Simulation summary

substitutionally doped 2H-MoS$_2$ (P63/mmc, Te on S, site fraction 6.25%, N_Te = 2.3×10²¹ cm⁻³), neutral dopants periodically arranged in the layered bulk, cell fixed to the undoped r2SCAN+rVV10 one, spin-orbit interaction omitted
functional: r²SCAN on r²SCAN+rVV10 geometries
remark: not checked against measurements
number of itinerant carriers in the host bands per dopant: 0.00

gas-phase dissociation NbCl5(NCMe) → NbCl5 + MeCN, NCMe: acetonitrile
functional: PBE0-D3(BJ)//ωB97X-D3(BJ)
remark: not checked against measurements
bond dissociation energy (BDE) at 0 K: 0.74 eV